Computed values

formula & space group & system & functional & remark & result \\
\hline
orthorhombic tin bismuth antimonide (Sn$_5$BiSb$_4$) & Fmmm & indium substituting for tin (InSn) (next to 1 Bi and 5 Sb), 1 in 15 & PET-MAD-S 1.6 (machine-learned potential) & doubtful: it relaxed to a cell whose proportions differ from the given one's by over 8% & energy of substitution -0.76 eV \\
triclinic Cd8 O2 S1 Se5 & P1 & - & WC & - & computed E$_g$ 0.27 eV \\
MnFePt6Ni & Fmm2 & - & DFT (PBEsol) & - & V/N 14.0 A^3/atom \\
alpha-TcCl$_3$ & - & iron substituting for technetium (FeTc), 1 in 6 & r2SCAN+rVV10 & doubtful: the cells may be in different spin or electronic states, so their differences needn't come from the stated change & energy of substitution 0.95 eV \\
half-Heusler TiNiSb(110) & - & 10.4 Å film & DFT (PBEsol) & - & electronic DOS in a window of about ±0.2 eV centered on the Fermi energy 0.641 states/eV per atom \\
tetragonal cobalt hafnium silicide (Co$_2$HfSi$_2$) & I4/mmm & gold substituting for silicon (AuSi), 1 in 10 & r2SCAN meta-GGA & - & a-axis length 3.728 Å; c-axis lattice parameter 9.650 Å; ⟨d⟩ from the doped site to its 5 NNs 2.446 Å; relative variation of the volume per atom 2.613 % \\
monoclinic NiRu$_2$Cu$_2$Al$_5$ intermetallic & Cm & - & PET-OMat-S (machine-learned potential) & - & V/N 14.3 A^3/atom \\
Fe2Zr2CSi2 & C2/m & (100) surface, 7.9 Å film & DFT (PBEsol) & - & net magnetic moment μ 0.25 Bohr magnetons per atom \\
Cs3Au2Br & P4/mmm & (110) surface, 5.9 Å film & vdW-DF2 & - & computed E$_g$^dir 2.367 eV \\
tetragonal tantalum boride (TaB$_2$) & I4$_1$/amd & (100) slab, 7.9 Å film & DFT (PBEsol) & - & surface formation energy 2.84 J m-2 \\
ScTa4Fe5 & P4/mmm & (110) surface, 8.6 Å film & r2SCAN meta-GGA & doubtful & surface formation energy 2.49 J m-2 \\
triclinic ordered Mg$_{0.5}$Cd$_{0.5}$S$_{0.25}$Te$_{0.75}$ & P1 & bismuth substituting for tellurium (BiTe) (next to 3 Cd and 1 Mg), 1 in 12 & r2SCAN meta-GGA & - & a-axis length 4.392 Å; unit cell dimension b 7.815 Å; c-axis lattice parameter 7.806 Å; ⟨d⟩ from the doped site to its 4 NNs 2.857 Å; relative variation of the volume per atom 0.329 % \\
trigonal ordered Ga$_{0.25}$Al$_{0.75}$As & P3m1 & neutral gallium-on-arsenic antisite defect (GaAs) (site 7 of 8), 64-atom cell, from the pure elements & WC & doubtful: it includes the strain energy of another functional's geometry & E$_{form}$ 2.67 eV \\
Mg2Zn3SSe4 & Imm2 & (010) surface, 8.1 Å film & HSE06 hybrid DFT & - & surface formation energy 0.43 J m-2 \\
orthorhombic LaRh$_6$In$_5$ intermetallic & Cmmm & neutral indium vacancy (VIn) (site 3 of 3), 36-atom cell, from the pure elements & DFT (PBEsol) & - & E$_{form}$ 2.54 eV \\
hexagonal Hf1 Po1(10$\bar{1}$0) & P6$_3$/mmc & 12.8 Å film & r2SCAN meta-GGA & - & average nearest-neighbor distance 3.014 Å; slab thickness between the outermost nuclei 13.36 Å; shortest interatomic contact 3.007 Å \\
tetragonal Hf$_4$FePt intermetallic & P4/mcc & - & DFT (PBEsol) & - & electronic DOS in a window of about ±0.4 eV centered on the Fermi energy 1.077 states/eV per atom \\
double perovskite La$_2$NiPtO$_6$(010) & - & 8.5 Å film & DFT (PBEsol) & - & net magnetic moment μ 0.13 Bohr magnetons per atom \\
rhombohedral cesium samarium sulfide (CsSmS$_2$) & R$\bar{3}$m & (11$\bar{2}$0) slab, 4.2 Å film & HSE12s & - & largest single-site spin moment (m$_{max}$) 4.947 Bohr magnetons \\
InBi3Te4 & I4/mmm & (100) surface, 9.6 Å film & HSE03 & - & electronic DOS in a window of about ±0.2 eV centered on the Fermi energy 0.411 states/eV per atom \\
Ta4Au & Fmmm & - & DFT (PBEsol) & - & electronic DOS in a window of about ±0.2 eV centered on the Fermi energy 0.972 states/eV per atom; modulus of rigidity (Hill average) 49.56 GPa; Young's modulus (Voigt–Reuss–Hill average) 137.7 GPa; polycrystalline Poisson's ratio ν (Hill average) 0.389; speed of sound (longitudinal, polycrystalline) 3.952 km s⁻¹; S-wave velocity of the polycrystalline material 1.682 km s⁻¹ \\
tetragonal rhenium chromium oxide (ReCr$_2$O$_6$) & P4$_2$/mnm & (100) slab, 9.0 Å film & r2SCAN meta-GGA & - & average nearest-neighbor distance 1.873 Å; slab thickness between the outermost nuclei 8.693 Å; shortest interatomic contact 1.782 Å \\
tetragonal neptunium sulfide (NpS$_2$) & P4/nmm & (001) slab, 22.4 Å film & HSE06 hybrid DFT & - & workfunction 5.11 eV \\
orthorhombic Cl1 Cs1 F2 & Pnnm & neutral fluorine vacancy (VF), 32-atom cell & r2SCAN meta-GGA & - & total spin magnetic moment of the cell 1 Bohr magnetons; largest single-site spin moment (m$_{max}$) 0.460 Bohr magnetons \\
InBi & P-6m2 & - & AM05 & - & electronic DOS in a window of about ±0.2 eV centered on the Fermi energy 0.518 states/eV per atom; average Fermi velocity 10.68 10⁵ m/s \\
ScAsO3 & R3m & - & HSE06 hybrid DFT & - & B$_0$ 93 GPa \\
trigonal Br2 Cl1 Cs3 & P$\bar{3}$m1 & - & DFT-LDA & doubtful: it includes the strain energy of another functional's geometry & formation enthalpy -2.04 eV atom⁻¹ \\
monoclinic cadmium mercury sulfide (CdHg$_2$S$_3$) & Cc & (010) slab, 18.6 Å film & PBEsol+D3(BJ) & doubtful: it includes the strain energy of another functional's geometry & surface formation energy 0.61 J m-2 \\
trigonal hafnium zirconium tungsten nitride (Hf$_2$ZrW$_3$N$_6$) & P3 & - & PET-MAD-S 1.6 (machine-learned potential) & - & S-wave velocity of the polycrystalline material 3.466 km s⁻¹; Debye temperature derived from elastic moduli 506.7 K \\
Ti3Fe & Cmcm & neutral Fe interstitial, 24-atom cell & SG4 & - & electronic DOS in a window of about ±0.4 eV centered on the Fermi energy 1.148 states/eV per atom \\
MoSi2-type Ti2Pd & I4/mmm & As substituting for Ti, 1 in 18 & r2SCAN meta-GGA & - & energy of substitution -0.42 eV \\
rhombohedral barium lanthanum tantalum oxide (Ba$_2$LaTaO$_6$) & R$\bar{3}$ & lead substituting for tantalum (PbTa), 1 in 4 & HSE06 hybrid DFT & - & computed largest spacing between adjacent energy levels near the Fermi level 3.389 eV; computed energy gap between occupied and unoccupied states 0.000 eV; total spin magnetic moment of the cell 1 Bohr magnetons; largest single-site spin moment (m$_{max}$) 0.166 Bohr magnetons \\